Calculated properties

Within HSE, In4 Pd3 Pt1 (Im-3m) is found to have a computed E_gap of 0.00 eV.